DFT results

[DFT-PBEsol] zinc-blende SiGe, (110) face, d_slab = 5.9 Å, hydrogen termination: γ (relative to bulk and molecular H2) = 0.255 J m⁻²
[DFT-r2SCAN] 4H-Ge, (0001) face, d_slab = 20.0 Å, hydrogen termination: γ (relative to bulk and molecular H2) = 0.288 J m⁻²